Simulation summary

## Cu<sub>2</sub>CdSr<sub>2</sub>Bi<sub>2</sub>O<sub>8</sub> (space group I4/mmm, no. 139)
PBE+D3 results
remark: doubtful
density of states within about 0.4 eV of the Fermi level: 0.167 states/eV per atom

## NbHf<sub>4</sub>CrN<sub>6</sub> (space group P-3m1, no. 164), uniaxial strain ∥ [0001]: +2.4%, transverse dimensions constant
PBEsol results
density of states within about 0.4 eV of the Fermi level: 0.324 states/eV per atom
spin polarisation near the Fermi level: -5.82 %
largest spin moment on one atom: 1.997 μB
uniaxial stress, positive in tension: 9.399 GPa

## IrO2 (space group Pa-3), -1% biaxial strain in the (111) plane
PBEsol results
remark: doubtful
density of states within about 0.4 eV of the Fermi level: 0.601 states/eV per atom

## MoW<sub>2</sub>O<sub>9</sub> (space group P4/mmm, no. 123), under an applied pressure of 6 GPa
LDA results
remark: doubtful
density of states within about 0.4 eV of the Fermi level: 0.114 states/eV per atom

## Fe9Ga2Al (space group I4/mmm)
PBE results
density of states within about 0.4 eV of the Fermi level: 0.913 states/eV per atom
spin polarisation near the Fermi level: -39.20 %
largest spin moment on one atom: 2.418 μB

## FeSbS<sub>4</sub> (space group Cm, no. 8), +4.5% [010]/[001] shear strain
LDA results
density of states within about 0.4 eV of the Fermi level: 0.779 states/eV per atom
largest spin moment on one atom: 1.632 μB

## Hf<sub>2</sub>WNbO<sub>8</sub> (space group Cm, no. 8)
PBE results
remark: doubtful
density of states within about 0.4 eV of the Fermi level: 0.220 states/eV per atom

## Ca3LaGe8 (space group P-4m2), +1% biaxial strain in the (100) plane, other dimensions held
PW91 results
density of states within about 0.4 eV of the Fermi level: 0.321 states/eV per atom

## CuMnSb (space group I-4m2), -1.5% uniaxial strain along [100]
PBEsol results
density of states within about 0.4 eV of the Fermi level: 0.408 states/eV per atom
largest spin moment on one atom: 3.824 μB
energy relative to the unstrained cell: 1.411 meV/atom
uniaxial stress, positive in tension: -1.497 GPa
experiment: unstrained CuMnSb (cubic, F-43m): ordered moment = 3.9 μB (for Mn, 4.2 K)

## RhIr3O8 (space group Cmmm), +2% biaxial strain in the (001) plane
PBEsol results
density of states within about 0.4 eV of the Fermi level: 0.489 states/eV per atom

## CrYO<sub>4</sub> (space group I4<sub>1</sub>/a, no. 88), (001) biaxial strain, ε = -2%
PBE results
density of states within about 0.4 eV of the Fermi level: 0.345 states/eV per atom
spin polarisation near the Fermi level: 96.75 %
largest spin moment on one atom: 0.756 μB
energy relative to the unstrained cell: 8.643 meV/atom
mean in-plane stress, positive in tension: -5.642 GPa

## Zn<sub>7</sub>Nb<sub>6</sub> (space group R-3m, no. 166), (0001) biaxial strain, ε = -4.5%
PBE+SOC results
density of states within about 0.4 eV of the Fermi level: 0.620 states/eV per atom

## MoCrN<sub>2</sub> (space group P-3m1, no. 164), P-3m1 configuration, 62% heteroatomic pairs
PBEsol results
remark: doubtful: the cells may differ in a second way, such as a distortion that only some of them made, so their differences needn't come from the stated change
density of states within about 0.4 eV of the Fermi level: 0.609 states/eV per atom
energy relative to the Cm order: 0.631 meV/atom

## In<sub>5</sub>Cu<sub>6</sub>Ag (space group P3m1, no. 156), under an applied pressure of 4 GPa
PBEsol results
density of states within about 0.4 eV of the Fermi level: 0.338 states/eV per atom

## V<sub>6</sub>WN<sub>7</sub> (space group R-3, no. 148)
PBEsol results
density of states within about 0.4 eV of the Fermi level: 0.681 states/eV per atom

## ReWS<sub>2</sub>Se<sub>2</sub> (space group Pm, no. 6), (001) biaxial strain, ε = +1.5%
PBE+D3(BJ) results
density of states within about 0.4 eV of the Fermi level: 0.411 states/eV per atom
energy relative to the unstrained cell: 3.818 meV/atom
mean in-plane stress, positive in tension: 2.184 GPa

## Al3B5N8 (space group P3m1)
r2SCAN+D3(BJ) results
density of states within about 0.4 eV of the Fermi level: 0.158 states/eV per atom

## Mo<sub>3</sub>TaS<sub>8</sub> (space group P-6m2, no. 187)
GFN1-xTB (tight binding) results
remark: doubtful: it relaxed to a cell whose proportions differ from the given one's by over 8%
density of states within about 0.4 eV of the Fermi level: 0.220 states/eV per atom

## Pt2Pd2GeSi3 (space group Pm), -1.5% uniaxial strain along [001]
r2SCAN results
density of states within about 0.4 eV of the Fermi level: 0.237 states/eV per atom
energy relative to the unstrained cell: 1.946 meV/atom
uniaxial stress, positive in tension: -2.621 GPa

## B<sub>3</sub>N<sub>2</sub>Sb (space group C2/m, no. 12)
rev-vdW-DF2 results
density of states within about 0.4 eV of the Fermi level: 0.101 states/eV per atom

## TaNb3S4Se4 (space group P3m1), +2.4% biaxial strain in the (0001) plane
PBE+D3(BJ) results
remark: doubtful: the average over energy may be far from the value at the Fermi level itself, and can even change the other way
density of states within about 0.4 eV of the Fermi level: 0.689 states/eV per atom

## ordered VTa<sub>0.5</sub>Nb<sub>0.5</sub>S<sub>4</sub> (space group C2/m, no. 12)
PBEsol results
density of states within about 0.4 eV of the Fermi level: 0.669 states/eV per atom

## Mo<sub>2</sub>WNbSe<sub>8</sub> (space group Imm2, no. 44), (010) biaxial strain, ε = -0.75%
GFN1-xTB (tight binding) results
density of states within about 0.4 eV of the Fermi level: 0.326 states/eV per atom

## VTiHfN<sub>3</sub> (space group C2/c, no. 15)
PBE results
density of states within about 0.4 eV of the Fermi level: 0.493 states/eV per atom
spin polarisation near the Fermi level: 6.97 %
energy relative to the Imm2 order: -0.520 meV/atom

## Al<sub>2</sub>NCl (space group P3m1, no. 156), with the lattice vectors of Ga<sub>2</sub>NCl
r2SCAN results
remark: doubtful
density of states within about 0.4 eV of the Fermi level: 0.095 states/eV per atom

## HfTi4Se10 (space group P-3m1), +1.5% biaxial strain in the (0001) plane
r2SCAN+rVV10 results
density of states within about 0.4 eV of the Fermi level: 0.221 states/eV per atom

## Hg<sub>2</sub>Ca<sub>2</sub>CTe (space group P-6, no. 174)
PBEsol results
density of states within about 0.4 eV of the Fermi level: 0.329 states/eV per atom

## FeAuOS (space group Cmme, no. 67)
r2SCAN results
density of states within about 0.4 eV of the Fermi level: 0.496 states/eV per atom
largest spin moment on one atom: 3.566 μB

## ordered Zr<sub>0.5</sub>Ti<sub>0.5</sub>Si<sub>2</sub> (space group C2/m, no. 12)
LAK results
density of states within about 0.4 eV of the Fermi level: 0.232 states/eV per atom

## HfTaSi (space group Pnma)
WC results
density of states within about 0.4 eV of the Fermi level: 0.505 states/eV per atom

## Ga<sub>5</sub>CuSe<sub>8</sub> (space group F-43m, no. 216), with the lattice vectors of CuAl<sub>5</sub>Se<sub>8</sub>
LDA results
density of states within about 0.4 eV of the Fermi level: 0.210 states/eV per atom

## Cu<sub>3</sub>NiIr<sub>2</sub>Co<sub>2</sub> (space group P1, no. 1), +1.6% (001) biaxial strain, out-of-plane dimension fixed
PBE results
density of states within about 0.4 eV of the Fermi level: 1.140 states/eV per atom
spin polarisation near the Fermi level: -38.18 %
largest spin moment on one atom: 1.864 μB
energy relative to the unstrained cell: 9.191 meV/atom
mean in-plane stress, positive in tension: 7.085 GPa